güggenite (Cu₂MgO₃) was studied in PBE, where its density equals 5.26 g/cm³, its energy above competing phases equals 55 meV/atom and its cohesive energy equals 4.21 eV/atom.
Na₃Cu₂SiP₃ (Pmmn) was studied in HSE06, where its theoretical band gap equals 0.00 eV.
Ga3PSe3 (C2221) was studied in DD-RSH-CAM with spin-orbit coupling, where its theoretical band gap equals 2.28 eV.
Within r2SCAN+D4, α-As₂Te₃ is found to have a magnetic moment of 0.00 μB per atom.